At the r2SCAN meta-GGA level, monoclinic Ti₃Co₆NiPt₂ (space group C2/m, no. 12) (remark: doubtful) shows a mean distance from Pt to its 12 nearest neighbours of 2.618 Å and a mean distance from Ni to its 12 nearest neighbours of 2.579 Å.
According to r2SCAN meta-GGA, triclinic Pd₇PtIn₄ (space group P-1, no. 2) has a mean distance from Pt to its 12 nearest neighbours of 2.840 Å.